{"compound": "Ca2Sn", "space_group": "Pnma", "system": "(112) surface", "method": "DFT-r2SCAN", "surface energy [J/m²]": 0.74}
{"compound": "dicesium chromate (Cs2CrO4)", "space_group": "#62", "system": "(102) surface plane, no spin", "method": "DFT-r2SCAN", "surface energy [J/m²]": 0.23}
{"compound": "half-Heusler SnAuSc(100) slab", "method": "DFT-r2SCAN", "surface energy [J/m²]": 1.34}
{"compound": "strontium nickel tungstate (Sr2NiWO6)", "space_group": "#87", "system": "(112) surface plane", "method": "r²SCAN+U", "surface energy [J/m²]": 1.25}
{"compound": "Bi3SbTe2(130) slab", "space_group": "#15", "method": "r²SCAN+rVV10", "surface energy [J/m²]": 0.36}
{"compound": "AuPd4B(100) slab", "space_group": "#15", "method": "DFT-r2SCAN", "surface energy [J/m²]": 1.41}
{"compound": "Ga10MgO16(0001) slab", "space_group": "#160", "method": "DFT-r2SCAN", "surface energy [J/m²]": 0.90}
{"compound": "Cu4Zr3Si2(20-21) slab", "space_group": "#189", "method": "DFT-r2SCAN", "surface energy [J/m²]": 2.01}
{"compound": "HfTi3O8", "space_group": "P-1", "system": "(11-2) surface", "method": "DFT-r2SCAN", "remark": "perhaps lowered by a distortion", "surface energy [J/m²]": 0.98}
{"compound": "Mn3Mo3B4(011) slab", "space_group": "#38", "method": "DFT-r2SCAN", "surface energy [J/m²]": 2.83}
{"compound": "VLaN3(001) slab", "space_group": "#1", "method": "DFT-r2SCAN", "remark": "may be polar", "surface energy [J/m²]": 1.18}
{"compound": "RhY3(021) slab", "space_group": "#62", "method": "DFT-r2SCAN", "surface energy [J/m²]": 1.09}